formula, space group, functional, bulk elastic modulus [GPa], lab value
LiGe₃P₃, Pmc2₁, r2SCAN, 38, -
ZnGaPS, P3m1, r2SCAN, 82, -
Zn15PtO16, Cm, PBEsol, 140, -
Ti₆PtAu, Pm-3, r2SCAN, 153, -
ruthenium, -, r2SCAN, 340, bulk modulus = 320.8 GPa (hcp)
MgV3O9, C2/c, r²SCAN+U, 28, -
Cu₁₆Mg₇PdGe₈Te₃₂, I-42m, r²SCAN+rVV10, 54, -
Cu₂HgGeTeSe₃, Cm, r²SCAN+rVV10, 63, -
Y₆Ni₂Hg, Immm, r2SCAN, 60, -
DyPd₇Au₄, P4/mmm, r2SCAN, 157, -
Ruddlesden-Popper Sr₃Fe₂O₆, -, r²SCAN+rVV10, 124, -
ThRu₃C, Pm-3m, r²SCAN+rVV10, 242, -
HfIr₂, I4₁/amd, PBEsol, 269, -
cadmium thiogallate, C2/m, r2SCAN, 29, -
Ta2Cr2C3, R-3m, PBEsol, 283, -
FeB-type titanium monosilicide, -, LDA, 164, -
Sr2ScTaO6, P21/c, r2SCAN, 165, -
ZnTi3N2, P63/mmc, r2SCAN, 176, -
RhCu₃, I4/mmm, r2SCAN, 187, -
Rb2EuF5, Pnma, r2SCAN, 38, -
Sc₂GeO₅, C2/c, r2SCAN, 187, -
MgHg₂Cd₂Te₅, I-4m2, r2SCAN, 40, -
ZrNiSi2, Pbam, r2SCAN, 164, -
YRh5, P6/mmm, r2SCAN, 198, -